Simulation summary

Formula	Case	Theory	Remark	Result
Ru(0001) slab with an ordered (2×2) overlayer of O adatoms in threefold hcp positions (¼ monolayer)	Cl atom (in Cl4W; bonded to W, and to 2 Ru of the surface; Cl-W 2.57 Å, Cl-surface Ru 2.51 to 2.62 Å) of reacted WCl6 (split into Cl4W (on O and Ru) and 2 × Cl (on Ru)), coverage 0.99 per nm²	r2SCAN ΔSCF on r2SCAN+rVV10 geometries	not checked against measurements; other products may be lower	Cl 2p3/2 binding energy shift relative to Cl bonded to W in gas-phase WCl₆ (work function of the adsorbate-free surface added) -1.56 eV; Cl 2p3/2 BE shift, initial-state part (adsorbate-free surface WF added, reference: Cl bonded to W in gas-phase WCl₆) 0.72 eV; electronic relaxation part of the work-function-corrected chlorine 2p3/2 XPS shift vs. Cl attached to W in WCl₆ vapour (Φ of the adsorbate-free surface added) -2.28 eV
hydroxylated (001) surface of monoclinic HfO₂ with 7.6 bridging OH groups per nm²	Cl atom (in AlCl2; bonded to Al, and to Hf of the surface; accepting an H bond from O) of the adsorbed product of the step O-H* + AlCl3 → O-AlCl2* + HCl, coverage 0.95 per nm²	PBEsol ΔSCF on r2SCAN+rVV10 geometries	not checked against measurements; the product may have lower forms	Cl 2p3/2 XPS chemical shift referenced to the Cl atom bonded to Al in the free AlCl₃ molecule -2.64 eV
hydroxylated wurtzite ZnO(0001) surface with 5.6 OH per nm² in bridge sites	Cl atom (bonded to Zn of the surface) of the adsorbed product of the step O-SnCl3* + H2O → O-SnCl2(OH)* + HCl (earlier: SnCl4 binds at O-H and loses Cl as HCl), coverage 0.92 per nm²	HSE06 ΔSCF on r2SCAN+rVV10 geometries	not checked against measurements; the slab has an unscreened polarization field; the product may have lower forms	Cl 2p3/2 XPS chemical shift referenced to the Cl atom bonded to Sn in the free SnCl₄ molecule -4.86 eV
bare Rh(111) slab	Cl atom (bonded to In, and to Rh of the surface; one of 3 alike) of intact adsorbed InCl3, coverage 1.01 per nm²	RPBE ΔSCF on r2SCAN+rVV10 geometries	not checked against measurements; at best metastable, as a reacted form is lower	Cl 2p3/2 binding energy shift relative to Cl bonded to In in gas-phase InCl₃ (work function of the adsorbate-free surface added) -3.14 eV
hydroxylated α-Al₂O₃(0001) (15.3 bridging OH/nm²)	Cl atom (in Cl2Zr; bonded to Zr; one of 2 alike) of the adsorbed product of the step O-H* + O-ZrCl3* → (O)2ZrCl2* + HCl (earlier: ZrCl4 binds at O-H and loses Cl as HCl), coverage 0.73 per nm²	PBEsol ΔSCF on r2SCAN+rVV10 geometries	not checked against measurements; the product may have lower forms	Cl 2p3/2 XPS chemical shift referenced to the Cl atom bonded to Zr in the free ZrCl₄ molecule -3.39 eV
β-Si₃N₄(0001) surface with 6.0 NH₂ and 6.0 NH groups per nm²	Cl atom (in Cl4H3N2Si2; bonded to Si; one of 4 alike) of the adsorbed product of the step N-Si(SiCl3)Cl2* + N2H4 → N-Si(SiCl3)Cl(NHNH2)* + HCl (earlier: Si2Cl6 binds at N-H and loses Cl as HCl; SiCl3 = trichlorosilyl), coverage 0.67 per nm²	HSE06 ΔSCF on r2SCAN+rVV10 geometries	not checked against measurements; the product may have lower forms	Cl 2p3/2 XPS chemical shift referenced to the Cl atom bonded to Si in the free Si₂Cl₆ molecule -1.81 eV
hydroxylated (1̄11) surface of monoclinic ZrO₂ with 4.5 bridging OH groups per nm²	Cl atom (in Cl3Ti; bonded to Ti, and to Zr of the surface; Cl-Ti 2.36 Å, Cl-surface Zr 2.72 Å) of the adsorbed product of the step O-H* + TiCl4 → O-TiCl3* + HCl, coverage 0.75 per nm²	r2SCAN ΔSCF on r2SCAN+rVV10 geometries	not checked against measurements; the product may have lower forms	Cl 2p3/2 XPS chemical shift referenced to the Cl atom bonded to Ti in the free TiCl₄ molecule -2.11 eV; initial-state contribution to the Cl 2p3/2 core-level shift relative to Cl bonded to Ti in gas-phase TiCl₄ -0.99 eV; electronic relaxation part of the chlorine 2p3/2 XPS shift, referenced to Cl attached to Ti in TiCl₄ vapour -1.12 eV
Ir(111)-(2×2) with 0.25 ML of O in fcc sites	Cl atom (bonded to W, and to Ir of the surface; Cl-W 2.82 Å, Cl-surface Ir 2.34 Å) of intact adsorbed WOCl4, coverage 0.98 per nm²	RPBE ΔSCF on r2SCAN+rVV10 geometries	not checked against measurements; partly dissociated, with a bond stretched by over 18%; at best metastable, as a reacted form is lower; a bond of the surface opens	Cl 2p3/2 binding energy shift relative to Cl bonded to W in gas-phase WOCl₄ (work function of the adsorbate-free surface added) -2.92 eV
clean (001)-oriented C54 TiSi₂ surface	Cl atom (in Cl2MoO; bonded to Mo, and to Ti of the surface; Cl-Mo 2.41 Å, Cl-surface Ti 2.46 Å) of reacted MoOCl4 (split into Cl2Mo (on Si and Ti), O (on Si and Ti) and 2 × Cl (on Ti)), coverage 0.64 per nm²	RPBE ΔSCF on r2SCAN+rVV10 geometries	not checked against measurements; the thin slab distorts; the surface is metastable, as it has a lower form; other products may be lower	Cl 2p3/2 binding energy shift relative to Cl bonded to Mo in gas-phase MoOCl₄ (work function of the adsorbate-free surface added) -3.04 eV
bare Si(111), with adatoms and rest atoms (2×2)	Cl atom (in BCl2; bonded to B; one of 2 alike) of reacted BCl3 (split into BCl2 (on Si) and Cl (on Si)), coverage 0.65 per nm²	r2SCAN ΔSCF on r2SCAN+rVV10 geometries	not checked against measurements; the real surface's full reconstruction is left out; other products may be lower; less sure, as electrons probably drifted into a level that the hole pulls down	Cl 2p3/2 XPS chemical shift referenced to the Cl atom bonded to B in the free BCl₃ molecule -2.24 eV; electronic relaxation part of the chlorine 2p3/2 XPS shift, referenced to Cl attached to B in BCl₃ vapour -2.09 eV
amorphous SiO2 with 4.1 OH per nm²	Cl atom (in Cl3Nb; bonded to Nb; accepting an H bond from O; Cl-Nb 2.37 Å) of the adsorbed product of the step O-H* + O-NbCl4* → (O)2NbCl3* + HCl (earlier: NbCl5 binds at O-H and loses Cl as HCl), coverage 0.69 per nm²	HSE06 ΔSCF on r2SCAN+rVV10 geometries	not checked against measurements; one small patch, and a learned potential made the glass; the surface is metastable, as it has a lower form; the product may have lower forms	core-level Cl 2p3/2 binding-energy shift relative to Cl bonded to Nb in gaseous NbCl₅, a mean over 5 such atoms -1.09 eV
bare W(110) slab	Cl atom (in Cl3W; bonded to W, and to 2 W of the surface) of the adsorbed product of the step WCl4* → WCl3* + Cl* (earlier: WCl5 dissociates at its bond to Cl), coverage 0.88 per nm²	PBEsol ΔSCF on r2SCAN+rVV10 geometries	not checked against measurements; the product may have lower forms	Cl 2p3/2 binding energy shift relative to Cl bonded to H in gas-phase HCl (work function of the adsorbate-free surface added) -2.91 eV
clean NiSi(010) (Pnma setting, b the shortest axis)	Cl atom (bonded to W, and to Ni of the surface; one of 2 alike) of intact adsorbed WCl5, coverage 0.89 per nm²	PBEsol ΔSCF on r2SCAN+rVV10 geometries	not checked against measurements; the thin slab distorts; the surface is metastable, as it has a lower form; at best metastable, as a reacted form is lower	Cl 2p3/2 binding energy shift relative to Cl bonded to H in gas-phase HCl (work function of the adsorbate-free surface added) -4.33 eV
AlN(101̄0) with coadsorbed NH₂ and H, one on each first-layer Al and N atom, respectively	Cl atom (in Cl3Ti; bonded to Ti; accepting 2 H bonds from N; one of 2 alike) of the adsorbed product of the step N-H* + TiCl4 → N-TiCl3* + HCl, coverage 1.08 per nm²	r2SCAN ΔSCF on r2SCAN+rVV10 geometries	not checked against measurements; the product may have lower forms	Cl 2p3/2 XPS chemical shift referenced to the Cl atom bonded to Ti in the free TiCl₄ molecule -3.94 eV; initial-state contribution to the Cl 2p3/2 core-level shift relative to Cl bonded to Ti in gas-phase TiCl₄ -3.00 eV; electronic relaxation part of the chlorine 2p3/2 XPS shift, referenced to Cl attached to Ti in TiCl₄ vapour -0.94 eV
clean (100) surface of TiN	Cl atom (bonded to Ti of the surface; one of 2 alike) of intact adsorbed SOCl2, coverage 0.86 per nm²	r2SCAN ΔSCF on r2SCAN+rVV10 geometries	not checked against measurements; partly dissociated, with a bond stretched by over 18%; at best metastable, as a reacted form is lower	Cl 2p3/2 binding energy shift relative to Cl bonded to S in gas-phase SOCl₂ (work function of the adsorbate-free surface added) -5.47 eV; Cl 2p3/2 BE shift, initial-state part (adsorbate-free surface WF added, reference: Cl bonded to S in gas-phase SOCl₂) -2.83 eV; electronic relaxation part of the work-function-corrected chlorine 2p3/2 XPS shift vs. Cl attached to S in SOCl₂ vapour (Φ of the adsorbate-free surface added) -2.64 eV
clean bixbyite In₂O₃(111) surface	Cl atom (in Cl3Hf; bonded to Hf, and to In of the surface; one of 2 alike) of reacted HfCl4 (split into Cl3Hf (on In and O) and Cl (on In)), coverage 0.56 per nm²	PBEsol ΔSCF on r2SCAN+rVV10 geometries	not checked against measurements; other products may be lower	Cl 2p3/2 XPS chemical shift referenced to the Cl atom bonded to Hf in the free HfCl₄ molecule -2.31 eV